{"formula": "substitutional nitrogen impurity (N_O) in amorphous In-Ga-Zn-O of composition In:Ga:Zn = 1:2:1", "case": "site bonds in the undoped host: Ga–O 1.85 Å, Zn–O 1.94 Å, In–O 2.27 Å, EF = E_VBM + Eg, atomic references ½N₂ and ½O₂", "xc": "r2SCAN meta-GGA", "remark": "a learned potential made the glass; not checked against measurements, and a related check on crystals missed; a single hole may be bound too weakly; one site in one model", "formation energy (charge 0) [eV]": 4.30}
{"formula": "bare copper(111)", "case": "reaction Hf(OtBu)4 → Hf(OtBu)3* + OtBu* (Hf(OtBu)4 = tetrakis(tert-butoxo)hafnium), lateral cell area 1.48 nm², under 10 Pa of gas", "xc": "transition-state theory on rev-vdW-DF2//r²SCAN+rVV10", "remark": "this method missed its lab check on sticking probabilities; crowded by its periodic images; the product can fall back, so it assumes a further step that takes 1 s", "log10 of the net rate per site in s⁻¹, ignoring competing reactions (150 °C)": -1.0, "log10 of the net rate per site in s⁻¹, ignoring competing reactions (250 °C)": -3.8, "log10 of the net rate per site in s⁻¹, ignoring competing reactions (350 °C)": -5.7, "log10 of the net rate per site in s⁻¹, ignoring competing reactions (450 °C)": -7.1}
{"formula": "reaction Pt(cyclo[CCHCHCHCH])(CH3)3* → Pt(CH3)3* + cyclo[CCHCHCHCH]* on Si-terminated PtSi(011) (axes b < a < c)", "xc": "RPBE//rev-vdW-DF2", "remark": "this method puts whole depositions too far uphill", "reaction energy (each species adsorbed separately) [eV]": -0.83}
{"formula": "H_i in low-density a-InGaZnO₄ (ρ = 5.53 g/cm³)", "case": "charge -1, H coordinated to In at 1.72 Å, nearest-neighbour O of H at 2.46 Å", "xc": "r2SCAN meta-GGA", "remark": "a learned potential made the glass; this method's wavenumbers just missed their lab check", "highest harmonic wavenumber of H [cm-1]": 1786, "Bader charge of H [e]": -0.32}
{"formula": "otherwise clean 2×1-reconstructed Si(001) with one Ge atom at the closest like top site that shares no bond with the site", "case": "reaction BH2* → BH* + H* (decomposition of an adsorbed fragment; the group's H moves to a surface Si atom that is three or more bonds from its site, and its B atom bonds to a surface Si atom that is two bonds from its site) at the two atoms of one dimer (Si-BH2 and Si-H), 2.36 nm² simulation cell", "xc": "transition-state theory on r²SCAN+rVV10", "remark": "this method missed its lab check on barriers; a bare dimer is flat rather than buckled in some state; a spin crossing wasn't calculated; a structure isn't fully relaxed; the surface rearranged as it relaxed", "log10 of the rate constant of crossing the barrier in s⁻¹ (400 °C)": 0.9, "log10 of the rate constant of crossing the barrier in s⁻¹ (600 °C)": 3.8, "log10 of the rate constant of crossing the barrier in s⁻¹ (800 °C)": 5.6, "log10 of the rate constant of crossing the barrier in s⁻¹ (1000 °C)": 6.9}
{"formula": "gas-phase reaction AlH2(OtBu) → AlH(OtBu) + H", "xc": "ωB97M-V//PBE0-D3(BJ)", "remark": "not checked against measurements", "bond dissociation enthalpy at 298 K [kJ/mol]": 359.8, "Gibbs energy of reaction at 298 K and 1 bar [kJ/mol]": 324, "Gibbs energy of reaction at 500 K and 1 bar [kJ/mol]": 300, "Gibbs energy of reaction at 700 K and 1 bar [kJ/mol]": 275}
{"formula": "two-atom system of uncharged Br and W in free space", "case": "spin-polarized (unrestricted), lowest state found", "xc": "scalar-relativistic r²SCAN", "net number of unpaired spins (0.8 Å apart)": 1, "net number of unpaired spins (0.9 Å apart)": 1, "net number of unpaired spins (1 Å apart)": 1, "net number of unpaired spins (1.1 Å apart)": 1, "net number of unpaired spins (1.2 Å apart)": 1, "net number of unpaired spins (1.3 Å apart)": 1}
{"formula": "decomposition of surface-bound RuCl₄ to RuCl₃* and Cl* on Ru/Si-terminated CsCl-type RuSi (110)", "xc": "rev-vdW-DF2", "remark": "this method puts whole depositions too far uphill", "reaction energy (each species adsorbed separately) [eV]": 0.02}
{"formula": "antipolar orthorhombic (Pbca) ZrO2 with Ti on 6.25% of the cation sites", "case": "clamped to the polar phase's (111) plane at -2% biaxial strain, in its own lowest orientation, one quasi-random Zr30Ti2O64 cell", "xc": "r²SCAN+rVV10", "remark": "not checked against measurements", "shortest edge of the pseudocubic cell [Å]": 4.982, "middle edge of the pseudocubic cell [Å]": 5.035, "longest edge of the pseudocubic cell [Å]": 5.210}
{"formula": "NiB", "sg": "Cmcm", "xc": "r2SCAN meta-GGA", "remark": "not checked against measurements", "Fermi surface area summed over both spins [Å⁻²]": 28.2, "mean Fermi velocity [×10⁵ m/s]": 5.76, "density of states at the Fermi level [states/(eV atom)]": 0.258}
{"formula": "planar-constrained hexagonal h-GaN with 8.33% of the cations replaced by Mg and 4.17% by Nb", "case": "stress-free, Ga₄₂Mg₄Nb₂N₄₈ SQS supercell, one configuration", "xc": "r2SCAN meta-GGA", "remark": "not checked against measurements", "lattice constant a [Å]": 3.335, "lattice constant c [Å]": 4.704}
{"formula": "layered hexagonal (held flat) GaN with Mg on 25% of the cation sites and Zr on 25% of the cation sites", "case": "stress-free, one quasi-random Ga24Mg12Zr12N48 cell", "xc": "r²SCAN+rVV10", "effective coordination number of N": 4.2, "mean bond length of N [Å]": 2.058}
{"formula": "amorphous Al₂O₃ with 7.2×10¹⁴ OH/cm²", "case": "reaction O-H* + BCl3 → O-BCl2* + HCl, lateral cell area 1.11 nm², under 10 Pa of gas", "xc": "transition-state theory on HSE06-D3(BJ)//r²SCAN+rVV10", "remark": "not checked against measurements; one patch of a glass that a learned potential made; other bonds change too; the slab has a lower form; with estimated vibrations", "Arrhenius activation energy of desorption of the gaseous product (250 °C) [eV]": 0.43, "log10 of the rate constant of desorption of the gaseous product in s⁻¹ (250 °C)": 11.2}
{"formula": "SiO₂(101)-supported Rh_6 (α-cristobalite phase, 2.4 –OSiMe3 and 2.4 –OH per nm² of surface)", "case": "minimum-energy configuration found, non-reacted with the surface", "xc": "HSE06+D3(BJ)//r²SCAN+rVV10", "remark": "the same calculation in r2SCAN+rVV10 missed its lab check; may include a change of the surface itself; an atom lies within the surface; rests on an intact structure that is metastable against reacting with the surface", "energy to split into adsorbed clusters of 4 and 2 atoms [eV]": 3.06}
{"formula": "dissociative electron capture by gaseous GaO(OH) to give Ga(OH) + O⁻", "xc": "CCSD(T)//ωB97X-D3(BJ)", "remark": "not checked against measurements", "thermochemical threshold energy at 0 K [eV]": 1.89}
{"formula": "3C-SiC", "sg": "F-43m", "case": "interstitial B, charge +1, no free-carrier scattering, 1e20 defects/cm³", "xc": "r²SCAN + T-matrix and Boltzmann transport", "remark": "this method missed its lab check on dopants that give free carriers; the defect's scattering is probably a little low; may not be converged in the phonon mesh", "lattice thermal conductivity at 300 K (with only the defect's force-constant change, as if it had no mass) [W/(m K)]": 313}
{"formula": "SiCl₃CH₃* on Ni(111)", "xc": "r²SCAN+rVV10//rev-vdW-DF2", "remark": "the same calculation in rev-vdW-DF2 missed its lab check", "adsorption energy (negative if bound) [eV]": -0.62, "formation energy (against CH4(g), SiH4(g), HCl(g) and H2(g)) [eV]": -3.11}
{"formula": "gas-phase reaction Se(OMe)2 + H2O → Se(OH)(OMe) + MeOH", "xc": "CCSD(T)//PBE0-D3(BJ)", "remark": "not checked against measurements", "reaction enthalpy at 298 K [kJ/mol]": 17.1}
{"formula": "an interstitial O2 molecule in amorphous In-Ga oxide (In:Ga = 2:1)", "case": "at a site beside a void where it rests at charge 0 as a triplet O2 molecule, with O bonded to In at 2.40 Å, and O bonded to In at 2.63 Å, Fermi level at the conduction band minimum, against O2 gas", "xc": "HSE06 hybrid DFT", "remark": "a learned potential made the glass; not checked against measurements, and a related check on crystals missed; without dispersion; one site in one model", "formation energy (charge 0) [eV]": 1.54, "formation energy (charge -1) [eV]": 0.21, "formation energy (charge -2) [eV]": -0.03}
{"formula": "Σ3 (552)/(112)[1-10] ATGB in CsCl-type NiAl", "xc": "r2SCAN meta-GGA", "remark": "not checked against measurements; a lower structure may exist", "grain boundary energy [J/m²]": 0.836, "excess volume per area [Å]": 0.33}
{"formula": "Zn-site-doped ZnO (P63mc, [Al]/([Al]+[Zn]) = 6.25%, N_Al = 2.6×10²¹ cm⁻³)", "case": "non-SOC calculation, ordered array of neutral impurities, host at its undoped r2SCAN lattice constants", "xc": "LAK on r²SCAN geometries", "remark": "not checked against measurements", "shift on doping of the lowest level into which the valence band edge splits [eV]": -0.608, "spectral weight of the lowest level into which the valence band edge splits [%]": 9, "shift on doping of the second-lowest level into which the valence band edge splits [eV]": -0.040, "spectral weight of the second-lowest level into which the valence band edge splits [%]": 75}
{"formula": "gas-phase dissociation AuCl(PMe3) → Au(PMe3) + Cl", "xc": "r²SCAN-D4//ωB97X-D3(BJ)", "remark": "not checked against measurements", "bond dissociation energy at 0 K [eV]": 4.66}
{"formula": "an adlayer of Cp on Si-terminated C54-TiSi2(111)", "case": "1.82 nm² cell", "xc": "rev-vdW-DF2", "work function (5.0 per nm²) [eV]": 4.25, "mean Bader charge per adsorbate (5.0 per nm²) [e]": -0.62}
{"formula": "an isolated pair of neutral Ne and La atoms", "case": "lowest electronic state found, spin-unrestricted", "xc": "scalar-relativistic r²SCAN", "expectation value of S² (1.8 Å apart)": 0.93, "expectation value of S² (2 Å apart)": 1.51, "expectation value of S² (2.2 Å apart)": 1.53, "expectation value of S² (2.4 Å apart)": 1.56, "expectation value of S² (2.6 Å apart)": 1.57, "expectation value of S² (2.8 Å apart)": 3.75}